Computed values

MnCoAl [I4mm, no. 107], double counting: fixed, kelvin: 600
functional: r2SCAN+DMFT at 600 K with a fixed double counting, paramagnetic
paramagnet's gap by DMFT: 0.0 eV
largest instantaneous local moment along one axis by DMFT: 3.28 μB

cubic RbH(100) with a cubic PdSb2(100) overlayer
functional: r2SCAN+rVV10
shortest distance across: 1.80 Å
interface dipole: 2.03 eV

tetragonal CuGaSe2(110) with a cubic La2Zr2O7(110) overlayer
functional: r2SCAN+rVV10
work of separation: 0.720 J/m²
shortest distance across: 1.85 Å
interface dipole: -1.54 eV

cubic CdTe(110) with a tetragonal MoO2(100) overlayer
functional: r2SCAN+rVV10
shortest distance across: 3.17 Å
interface dipole: 0.785 eV

AuAl2 on CdTe(001)
functional: r2SCAN with HSE06 band edges
remark: this method failed a lab check: a barrier's change between two contacts on one III–V crystal; this method failed a lab check: a barrier's change between two nitrides or other such compounds on Si or Ge
electron barrier: 0.124 eV
hole barrier: 1.12 eV

orthorhombic Ag3PS4(110) with a monoclinic MoTe2(001) overlayer
functional: r2SCAN+rVV10
shortest distance across: 2.84 Å
interface dipole: -0.748 eV

hexagonal MoSe2(0001) with an orthorhombic Cs2P3(111) overlayer
functional: r2SCAN+rVV10
work of separation: 0.309 J/m²
shortest distance across: 3.49 Å
interface dipole: -1.80 eV

orthorhombic BaPd(010) with a tetragonal YSi2(001) overlayer
functional: r2SCAN+rVV10
work of separation: 1.45 J/m²
shortest distance across: 2.34 Å
contact potential: 2.41 eV

La2ZnO4 (001) [Cmce, no. 64]
functional: r2SCAN
surface energy: 1.0 J/m²

Ba2Cu2O3 [C2/m, no. 12]
functional: r2SCAN
shear modulus: 18 GPa
Young's modulus: 48 GPa

tetragonal KN3(001) with a cubic YSb(100) overlayer
functional: r2SCAN+rVV10
remark: this method failed a lab check: work of separation
work of separation: 0.639 J/m²

1L-arsenene/Bi(0001) interface
functional: r2SCAN+rVV10 with HSE06 band edges
remark: this method failed a lab check: a barrier's change between two contacts, against spectra
electron barrier: 0.528 eV
hole barrier: 1.58 eV

NaTaO3/BaxPb1−xTiO3 (x = 0.5) heterojunction on a (001) Ba0.5Pb0.5TiO3 substrate
functional: a dielectric-dependent hybrid with spin–orbit coupling
remark: this method failed a lab check: barrier for electrons
electron barrier from the first layer into the second: -0.574 eV

GaAs1−xSbx (x = 0.0625)/AlAs heterojunction on a (001) GaAs substrate
functional: HSE06 with spin–orbit coupling
electron barrier from the first layer into the second: 0.137 eV
hole barrier from the first layer into the second: 0.701 eV
computed first layer's gap: 1.13 eV
computed second layer's gap: 1.97 eV

1L-MoSe2/Fe(100) interface
functional: r2SCAN+rVV10 with HSE06 band edges
remark: this method failed a lab check: a barrier's change between two contacts, against spectra
electron barrier: 0.508 eV
hole barrier: 1.30 eV

Ni(111)/ZnTiO3(10−14) (ilmenite type) interface
functional: r2SCAN+rVV10 with HSE06 band edges
electron barrier: 1.56 eV